Simulation summary

Task: estimate the r²SCAN molecular dynamics result for the recoil ejection of Si(NH2) from the surface of rearranged form of α-cristobalite SiO2(101) with NH2 (T = 0 K, supercell area 1.63 nm², one trajectory following a 25.7 eV outward normal recoil of the whole Si(NH₂) species, with its Si atom 2.35 Å deeper than the topmost atom and 3 Si–O bonds to the surface).
Answer: kinetic energy of Si(NH₂) along the surface normal at t = 54.18 fs 4.25 eV and kinetic energy of Si(NH₂) along the surface normal at t = 66.18 fs 3.83 eV